According to DFT (PBEsol), NiCuAl [P3m1] has a density of 6.846 g/cm³, a mean distance to the nearest neighbour of 2.458 Å, a lattice constant a of 2.648 Å, a lattice constant c of 5.959 Å and a mean distance from the Ni site to its 12 nearest neighbours of 2.560 Å.
At the r2SCAN meta-GGA level, Ba2LaAg3O7 [Pmmm] shows a density of 6.850 g/cm³, a mean distance to the nearest neighbour of 2.218 Å, a lattice constant a of 4.040 Å, a lattice constant b of 4.180 Å, a lattice constant c of 12.19 Å and a mean distance from the Ag site to its first shell of neighbours of 2.104 Å.
According to DFT (PBEsol), CsLuScCAs [P42mc] has a density of 4.827 g/cm³, a mean distance to the nearest neighbour of 2.606 Å, a lattice constant a of 4.507 Å and a lattice constant c of 14.89 Å.
According to DFT (PBE), Sr₂TiNbO₆ [P4/mmm, No. 123] has a density of 5.322 g/cm³, a mean distance to the nearest neighbour of 2.149 Å, a lattice constant a of 4.007 Å, a lattice constant c of 8.006 Å and a mean distance from the Nb site to its 6 nearest neighbours of 2.006 Å.